| crystal | space group | case | method | remark | ⁶⁹Ga isotropic hyperfine coupling [MHz] | anisotropic part (A∥ − a_iso)/2 of the ⁶⁹Ga hyperfine interaction [MHz] |
|---|---|---|---|---|---|---|
| wurtzite gallium(III) nitride | P63mc | vacancy–tin complex (V(Ga)–Sn(Ga)), charge -1, spin 1/2, about C1 symmetry, nucleus: Ga with 4 N at 1.92 to 1.96 Å, 1.92 Å from the atom with the most spin, the lower in isotropic coupling's size of 2 such | HSE06 | the isotropic part lacks core polarization | -103 | 1.14 |
| β-gallia | C2/m | gallium-site chromium (Cr(Ga)), charge 0, spin 3/2, on the Ga site with 6 O at a mean 2.00 Å, about Cs symmetry, nucleus: Ga with 6 O at 1.94 to 2.09 Å, 3.04 Å from the atom with the most spin, mean of 2 alike | HSE06 | the isotropic part lacks core polarization | 22.7 | 0.93 |
| indium gallium zinc oxide | P2/m | oxygen-site selenium (Se(O)), Ga and Zn ordered in rows, charge +3, spin 1/2, on the O site with 1 Ga and 3 In at a mean 2.15 Å, about C1 symmetry, nucleus: Ga with 4 O at 1.81 to 1.93 Å and 1 Se at 2.63 Å, 2.63 Å from the atom with the most spin | DD-PBE0 on HSE06 geometries | this charge is never the stable one; the isotropic part lacks core polarization | -28.2 | 2.68 |